Calculated properties

bilayer of boron phosphide on MoSSe (Se-Mo-S from the bottom) sliding from AbA Bc to AbA Ca stacking, sites lettered from the bottom, anions in capitals, strained to a common lattice | optB86b-vdW (remark: not checked against measurements; only one of the two stackings is stable, so it can't switch) | change in the electrostatic potential step (top vacuum minus bottom vacuum) -4.9 mV | switchable vertical polarization in 2D (half the absolute difference in areal dipole density between the two states) 0.022 pC/m
indium gallium oxide (amorphous, 3 In per 1 Ga), In atom (bonded to 6 O at 2.06 to 2.35 Å), defect-free, quenched sample 7 | LAK on r2SCAN geometries (remark: such values missed their lab check, which had only other elements; a learned potential made the glass) | ¹¹⁵In nuclear quadrupole coupling constant (C_Q) 134 MHz
single As vacancy near where HfO2 meets the Ga-terminated (001) face of GaAs, 1.8 Å into the GaAs from interface 1, the upper cation-terminated (001) face of GaAs against HfO2, at a site bonded to 4 Ga | HSE06 hybrid DFT (remark: one site in one model; this method missed its lab check) | thermodynamic charge transition level ε(+3/+1) referenced to the GaAs valence band maximum 0.05 eV | EC − Et (+3/+1, GaAs) 1.20 eV | (+3/+1) charge transition level above the a-HfO2 VBM 2.22 eV | EC − Et (+3/+1, a-HfO2) 3.33 eV | thermodynamic charge transition level ε(+1/0) referenced to the GaAs valence band maximum 0.88 eV | EC − Et (+1/0, GaAs) 0.37 eV
beta-Ga2O3 in C2/m, Be on Ga's site next to Li on Ga's site, charge -2, spin 1/2, on the Ga site with 4 O at a mean 1.84 Å and the Ga site with 6 O at a mean 2.00 Å, about C1 symmetry, nucleus: Ga with 4 O at 1.81 to 1.86 Å, 3.37 Å from the atom with the most spin | r2SCAN on HSE06 geometries | nuclear quadrupole coupling constant (NQCC) of gallium-69 -19.6 MHz | site spin magnetisation (Voronoi-cell integration) -0.001 electrons
indium zinc oxide (amorphous, 2 In per 1 Zn), In atom (bonded to 6 O at 2.07 to 2.29 Å), defect-free, quenched sample 8 | LAK on r2SCAN geometries (remark: such values missed their lab check, which had only other elements; a learned potential made the glass) | ¹¹⁵In nuclear quadrupole coupling constant (C_Q) 143 MHz
SiH2I2 adsorbed on Si-terminated MnP-type RhSi(011) (axes b < a < c) precovered with 15.2 F per nm², 1.58 nm² cell | optB88-vdW//rev-vdW-DF2 (remark: the same calculation in rev-vdW-DF2 missed its lab check on clean surfaces; the surface itself rearranges; the layer rearranges into a lower form than its reference; an adsorbed state may be short-lived; the layer has a lower arrangement that the search missed; may include a further rebuilding of the surface; the layer is metastable) | Ead (negative = bound) -0.58 eV
reaction Al(CH3CH(CH2)CH3)2(dmap)* → Al(CH3CH(CH2)CH3)2* + dmap* on Al-terminated NiAl(100), dmap: 1-dimethylamino-2-propoxide | optB88-vdW//rev-vdW-DF2 (remark: this method puts whole depositions too far uphill) | reaction energy relative to isolated adsorbed species, without coadsorbate interactions 0.05 eV
Si(100)-2×1 slab with the dangling bond of every dimer atom saturated by one H, reaction Si-H* + P(NMe2)3 → Si-P(NMe2)2* + HNMe2 (ligand exchange on a hydrogen-ended surface), 1.18 nm² cell | transition-state theory on HSE06-D3(BJ)//r2SCAN+rVV10 with a ωB97M-V cluster correction (remark: not checked against measurements) | lg(k/s⁻¹) for passage over the barrier from the adsorbed state at 100 °C -8.0 | lg(k/s⁻¹) for passage over the barrier from the adsorbed state at 200 °C -3.5 | lg(k/s⁻¹) for passage over the barrier from the adsorbed state at 300 °C -0.6 | lg(k/s⁻¹) for passage over the barrier from the adsorbed state at 400 °C 1.4
porous OSG (SiCOH) with CH3/Si = 2/3 (Si27C18O45H54 cell), reaction Si-O + CH3OH → Si-OCH3 + H-O of one molecule with one Si-O bond, at one 1.63 Å bond picked for a low product, with the attacked Si bonded to 3 O and 1 C, and the leaving O to 2 Si at an angle of 138° to the bond, in the product | r2SCAN+rVV10 (remark: the glass is a bond-switching model) | q_Bader(attacked Si) 3.14 e | Bader charge on the leaving O atom -1.48 e | net atomic charge of the molecule's O from Bader analysis -1.39 e | net atomic charge of the transferred H from Bader analysis 0.66 e
beta-silicon nitride in #176, C_Si–Ti_Si, charge +1, spin 1/2, about C1 symmetry, nucleus: Si with 4 N at 1.72 to 1.73 Å, 1.72 Å from the atom with the most spin, the higher in isotropic coupling's size of 2 such | r2SCAN on HSE06 geometries | site spin magnetisation (Voronoi-cell integration) 0.004 electrons
reaction CuCl* → Cu* + Cl* on Al-terminated θ-CuAl2(001) precovered with 19.2 H per nm², 1.46 nm² cell | rev-vdW-DF2 (remark: this method missed its lab check on clean surfaces' barriers; the surface itself rearranges; the barrier may be too high, as the path starts above the reactants' lowest state; the saddle has no imaginary mode on a rigid slab; the layer rearranges into a higher form than its reference, and a lower one may exist; the saddle is mainly another motion than the bond's breaking) | reverse Ea relative to isolated adsorbed products 0.71 eV
SiO2(0001) (α-quartz, 9.7 geminal SiOH/nm²), etch step (*O)2SiF2 + HF(g) + MeOH(g) → (*O)SiF3 + *OH + CH3OH(g) (HF breaking the Si-O back bond, with MeOH as the proton's relay), 1.44 nm² cell | HSE06-D3(BJ)//r2SCAN+rVV10 | calculated pre-reaction bandgap of the thin slab with surface states 7.41 eV | position of the slab's highest filled level prior to reaction, with the vacuum level set to zero -9.10 eV | E_LUMO − E_vac of the slab before reaction -1.69 eV | calculated thin-slab band gap including surface states after the reaction step and removal of any gaseous product 7.44 eV | highest occupied energy level of the slab relative to vacuum after the reaction step and removal of any gaseous product -9.12 eV | lowest unoccupied energy level of the slab relative to vacuum after the reaction step and removal of any gaseous product -1.69 eV
W in Im-3m, (501) surface, unreconstructed, vicinal to (100) | DFT (PBEsol) (remark: not checked against measurements) | workfunction 4.12 eV [experiment: W (Im-3m): work function = 4.38 eV (mean of literature values, contact potential)]
Si0.5Ge0.5(100)-2×1 with 1 ML of H (one on every dimer atom), N atom (in NH2; bonded to 2 H, and to Si of the surface) of reacted NH (turned into NH2 (with H from the slab, on Si)), coverage 0.82 per nm² | r2SCAN ΔSCF on r2SCAN+rVV10 geometries (remark: not checked against measurements; one random arrangement of the alloy; other products may be lower) | ΔEB(N 1s) relative to N bound to 3 H in NH3(g) -2.45 eV | N 1s CLS in the initial-state approximation, relative to N bonded to 3 H in an isolated NH3 molecule 0.68 eV | final-state contribution to the N 1s core-level shift relative to N bonded to 3 H in gas-phase NH3 -3.13 eV
HfO2 in Pca21, N on O's site next to Si on Hf's site, charge 0, spin 1/2, on the O site with 3 Hf at a mean 2.10 Å, about C1 symmetry, nucleus: O with 1 Si at 1.97 Å and 3 Hf at 2.14 to 2.30 Å, 2.64 Å from the atom with the most spin | HSE06 hybrid DFT (remark: this charge is never the stable one; the electron may be partly the host's own) | p-orbital spin population in the atom's PAW sphere 0.018 electrons
amorphous HfO2/amorphous SiO2 heterostructure, Hf atom (bonded to 7 O at 2.01 to 2.37 Å; 4.6 Å from the defect's centre; 0.3 Å into the amorphous HfO2 from the interface) at interstitial H (charge +1; 1.3 Å into the amorphous HfO2 from the interface) in a stack | HSE06 hybrid DFT (remark: one small model of the interface; includes a wider rearrangement of the stack) | net charge on Hf from ground-state IAO population analysis 1.64 e
gaseous Mo(C4H6)(CO)3, name: (butadiene)tricarbonylmolybdenum | binary-encounter-Bethe (BEB) theory on G0W0 levels//ωB97X-D3(BJ) (remark: not checked against measurements) | σ_max (total electron-impact ionization) 26.0 Å² | electron energy at the ionization cross section maximum 78 eV
the reaction CH3CH(CH3)NC(CH2)NCH(CH3)CH3* → CH3CH(CH3)NC(CH2)NC(CH3)CH3* + H* on Al/Cu-terminated η2-CuAl(001) (axes b < c < a) | harmonic transition-state theory on rev-vdW-DF2 (remark: this method missed its lab check on barriers) | log10 of the forward rate constant in s⁻¹ at 200 °C 1.9 | log10 of the forward rate constant in s⁻¹ at 300 °C 4.0 | log10 of the forward rate constant in s⁻¹ at 400 °C 5.4 | log10(k_rev/s⁻¹) at 300 °C, per site at unit coverages 7.8
IrSi in Pnma, dissolved Na, rich limits set by the pure elements or spontaneous vacancies, ignoring other compounds | RPBE on r2SCAN geometries (remark: not checked against measurements) | Q_int (equilibrium, Ir-rich, from the most stable site) 2.78 eV | Q_int (equilibrium, Si-rich, from the most stable site) 4.01 eV
indium gallium oxide (amorphous, 1 In per 2 Ga), O atom (bonded to 3 Ga; 3.13 Å from the defect) at an O vacancy (charge 0; the missing O was bonded to 2 In and 2 Ga; nearest metals In at 1.8 Å, Ga at 2.1 Å, Ga at 2.1 Å, In at 2.6 Å and Ga at 3.3 Å) | r2SCAN meta-GGA (remark: such values missed their lab check; a learned potential made the glass) | ¹⁷O quadrupole coupling C_Q (eQV_zz/h) 5.12 MHz | asymmetry parameter η of the electric field gradient tensor 0.42
interstitial Ag in organosilicate glass (SiCOH) where methyl groups number one-third of the Si atoms, charge +2, Fermi level at mid-gap, mean over cells' lowest sites | HSE06 on r2SCAN geometries (remark: not checked against measurements; the glass is a bond-switching model) | E_sol vs. isolated Ag atom 2.91 eV
isolated F adatom on Nb(100) | transition-state theory on RPBE with r2SCAN+rVV10's prefactor (remark: the same calculation in r2SCAN+rVV10 missed its lab check on barriers; only a scale, as the barrier is under 3 kT) | adatom hop rate per path along the easy diffusion direction at 400 °C 7.6e+11 s⁻¹
amorphous In-Zn oxide (In:Zn = 1:5), Zn atom (bonded to 4 O; 2.92 Å from the defect) at interstitial H (charge +1; as a hydroxyl; nearest metals Zn at 2.3 Å, Zn at 2.3 Å, Zn at 2.6 Å, Zn at 2.6 Å and Zn at 2.7 Å) | r2SCAN meta-GGA (remark: not checked against measurements; a learned potential made the glass; without the cell's charged background, about 0.2 eV higher per unit of positive charge; with the core hole its sign may differ) | initial-state Zn 1s core-level shift (CLS) from the mean Zn binding energy in the defect-free film 0.66 eV | Zn 1s BE shift (initial state only, same atom, defective minus pristine) 0.10 eV
m-zirconia, Bi_Zr defect, net spin 0 μB at charge +1 and 1 μB at charge 0 | HISS (remark: one charge is never the lowest (negative U); from an extrapolated curve; such barriers missed their lab check, and real ones can be far lower) | classical electron trapping barrier from configuration-coordinate potential energy curves, defect charge +1 before capture 0.93 eV
amorphous In-Zn oxide (In:Zn = 1:3), O atom (bonded to 4 Zn; 2.61 Å from the defect) at an O vacancy with one H 2.5 Å away (charge -1; as H on metal; the missing O was bonded to 1 In and 3 Zn; the metals nearest to the vacant site are Zn at 1.5 Å, Zn at 1.7 Å, In at 2.1 Å, Zn at 2.1 Å and Zn at 3.1 Å) | r2SCAN meta-GGA (remark: such values missed their lab check; a learned potential made the glass; it may ionize in a larger cell; metals trap two of the electrons, and in HSE06 such forms are almost never as stable as charge +1) | ¹⁷O quadrupole coupling C_Q (eQV_zz/h) 1.73 MHz | asymmetry parameter η of the electric field gradient tensor 0.51
a shorted capacitor of wurtzite ZnO (0001) between Ta(110) electrodes, 8 cation planes thick, bcc Ta strained to fit the film, single domain | LDA on r2SCAN+rVV10 geometries (remark: the same calculation in r2SCAN+rVV10 missed its lab check; an electrode reconstructed; an interface reacted; a band edge is near the Fermi level in r2SCAN+rVV10, so carriers may spill into the film; includes any change in the interface's bonding) | change in electron Schottky barrier height on polarization reversal (P away from minus toward the electrode) -0.51 eV
2H-tungsten diselenide in #194, Cl_Se–N_Se, 2H polytype, at the measured lattice, charge 0, C3v symmetry, local vibrational mode: the 3rd highest of 3, mostly of atoms other than the defect's N and Cl, in a phonon gap | RPBE (remark: its lab check passed, but had no case like this) | harmonic frequency ω 165 cm⁻¹
amorphous indium gallium zinc oxide with an atomic ratio of In:Ga:Zn = 3:2:1, O atom (bonded to 1 In, 1 Ga and 1 Zn; 3.15 Å from the defect) at an O vacancy with one H 2.9 Å away (charge -1; as H on metal; the missing O was bonded to 1 In, 1 Ga and 2 Zn; the metals nearest to the vacant site are Ga at 1.7 Å, In at 1.9 Å, Zn at 2.2 Å, Zn at 2.3 Å and In at 3.6 Å) | LAK on r2SCAN geometries (remark: such values missed their lab check; a learned potential made the glass; it may ionize in a larger cell; metals trap two of the electrons, and in HSE06 such forms are almost never as stable as charge +1) | ¹⁷O quadrupole coupling C_Q (eQV_zz/h) 4.39 MHz
amorphous In-Ga oxide (In:Ga = 2:1), Ga atom (neighbours O at 1.82, 1.87, 1.95, 2.02 and 2.13 Å; nearest metal In at 3.03 Å), defect-free, quenched sample 8 | r2SCAN meta-GGA (remark: not checked against measurements; a learned potential made the glass) | initial-state Ga 1s core-level shift (CLS) from the mean Ga binding energy in the defect-free film -0.12 eV
cubic yttrium oxide, F_O–Ge_Y, in its lowest form at each charge | r2SCAN meta-GGA (remark: its two charges lie on unlike sites or axes; not checked against measurements) | acceptor level (0/-1) above Ev 3.85 eV | shift per unit pressure of the (0/-1) defect level measured from the valence band edge, ET − EV 15 meV/GPa | rate of change with pressure of EC − ET for the (0/-1) level 12 meV/GPa
H_i near the o-Hf0.5Zr0.5O2(100)/a-Al2O3 interface, 3.6 Å into the amorphous Al2O3 from interface 1, bonded to 1 O at charge +1, bonded to 2 Al at charge -1 | TASK (remark: one site in one model; a metastable level in HSE06; the same calculation in HSE06 missed its lab check) | ε(0/-1) − E_VBM (orthorhombic Hf0.5Zr0.5O2) 1.61 eV
isolated Na adatom on Mo(100) | RPBE (remark: the same calculation in r2SCAN+rVV10 missed its lab check on barriers) | activation energy for adatom hopping along the easiest direction 0.111 eV